Calculated properties

When H2 adsorbed on a full inhibitor layer of butylphosphonic acid (bound by BuPO3H2 + OH* → PC4H10O3* + H2O; 4.7 per nm²) on a-Ta2O5 with a surface OH coverage of 4.7 per nm² (supercell area 1.27 nm², p_gas = 10 Pa) is calculated with transition-state theory on rev-vdW-DF2//r²SCAN+rVV10 (remark: r2SCAN+rVV10 missed its lab check on layers' densities and losses; one patch of a glass that a learned potential made; the reference surface relaxed to a lower form; the slab has a lower form), the log10 of the equilibrium fractional coverage of the molecular (non-dissociated) precursor state at 250 °C, ignoring its reactions is -7.7.
When the band of the rock of CH3 bonded to N (mixed with the antisymmetric N-C stretch of CH3 bonded to N; the 4th highest in wavenumber of 4 such; one mode per cell) at the reacting site before the step O-H* + O-SiMe2(NMe2)* → (O)2SiMe2* + HNMe2 (earlier: SiMe2(NMe2)2 binds at O-H and loses NMe2 as HNMe2) on OH-terminated amorphous SiO2 (4.1 OH nm⁻²) (cell covering 1.5 square nanometres) is calculated with r²SCAN+rVV10 (remark: one small patch, and a learned potential made the glass), the portion of the band attributable to the stated motion is 64 %.
We ran r²SCAN+rVV10 on the etch step (*Ge)2(*GeH)GeH + H(g) → (*Ge)2GeH2 + *GeH• (H• breaking the Ge-Ge dimer bond) on H-terminated Ge(100)-(2×1) (one H per dimer atom) (computational cell spanning 1.28 nm² in the surface plane) (remark: its k-points omit Γ, so the gap may be too wide) and found that its energy of the highest occupied state of the initial slab, referenced to vacuum is -4.92 eV and its lowest unoccupied orbital energy of the initial slab on the absolute vacuum scale is -3.54 eV.
When a free-standing Hf0.5Zr0.5O2 slab (parent phase: polar orthorhombic Pca21, orientation: (101), cation layers: 8) ([001] polar axis, alternating Hf/Zr cation planes, F⁻ adsorption on the positive face and F-for-O substitution on the negative face, 3 of each per 74 Å² (1×2) cell) is calculated with r²SCAN+rVV10 (remark: not checked against measurements), the average nearest-neighbour bond length in cation plane 1 starting from the polarisation's positive face is 2.051 Å, the average nearest-neighbour bond length in cation plane 2 starting from the polarisation's positive face is 2.149 Å, the average nearest-neighbour bond length in cation plane 3 starting from the polarisation's positive face is 2.155 Å, the average nearest-neighbour bond length in cation plane 4 starting from the polarisation's positive face is 2.159 Å, the average nearest-neighbour bond length in cation plane 5 starting from the polarisation's positive face is 2.139 Å and the average nearest-neighbour bond length in cation plane 6 starting from the polarisation's positive face is 2.140 Å.